Computed values

TiSnSe2S2 (P3m1, no. 156), 2 + 2 superlattice; SevenNet-l3i5+D3(BJ) (machine-learned potential); Hill-averaged shear modulus G_H: 18.32 GPa; Hill-averaged Young's modulus: 47.73 GPa; elastic stiffness c11: 108.8 GPa; elastic stiffness c12: 39.36 GPa; elastic stiffness c13: 18.24 GPa; elastic stiffness c33: 41.95 GPa
RhNiCu (P3m1, no. 156); PET-OMat-S (machine-learned potential); Hill-averaged shear modulus G_H: 83.23 GPa; Hill-averaged Young's modulus: 216.7 GPa; elastic stiffness c11: 323.3 GPa; elastic stiffness c12: 128.4 GPa; elastic stiffness c13: 104.4 GPa; elastic stiffness c33: 319.3 GPa